PBEsol run on orthorhombic Al3PAsSb (C2221), (110) facet, 11.0 Å thin film finished: ionization energy = 4.7 eV
r2SCAN-L run on orthorhombic ZrKF5 (Immm) finished: calculated minimum direct band gap = 6.282 eV
PBEsol run on monoclinic Nb4Ti (C2/m) finished: bulk modulus = 169 GPa
r2SCAN run on rhombohedral FeBiO3 finished: largest single-site spin moment (m_max) = 3.881 μ_B [measured: ordered moment = 3.8 μB (for Fe, approximate)]
HSE06 run on CrMnAl2, (110) film, about 10 Å thick finished: work function Φ = 4.6 eV
r2SCAN+D3(BJ)-ATM run on Ba2MgH6 (Fm-3m), Sb substituting for Mg, 1 in 8 finished: M_tot per cell = 1 μ_B, largest single-site spin moment (m_max) = 0.073 μ_B
HSE06 run on orthorhombic VAlO4 (Pnc2), neutral antisite Al on the vanadium sublattice (Al_V), relative to the pure elements, supercell of 24 atoms finished: defect formation energy = 2.8 eV
HSE06 run on rhombohedral Ti5C4O (R-3m), neutral C vacancy (V_C) (site 2 of 2), relative to the pure elements, supercell of 40 atoms (remark: doubtful: it includes the strain energy of another functional's geometry) finished: defect formation energy = 0.8 eV
HSE06 run on VW4Si3 (I4/mcm), (101) surface, 8.6 Å film finished: DOS near E_F (about ±0.2 eV) = 0.472 states/eV per atom
TM run on hexagonal SnAu2Ba2As (P-6m2), (11-20) facet, 9.2 Å thin film finished: work function Φ = 3.3 eV
r2SCAN+SOC run on Mg5Pt6Al (Immm), (001) surface, 12.4 Å film finished: DOS near E_F (about ±0.2 eV) = 0.405 states/eV per atom
PBEsol run on Ca4GeTe5 (I4) finished: harmonic mean of the directional hole effective masses = 0.723 mₑ